## Co8W3Mn (P-4m2)
PBEsol+DMFT results
largest paramagnetic-state d-shell local moment at long times: 3.321 μ_B
largest instantaneous d-shell magnetic moment: 3.546 μ_B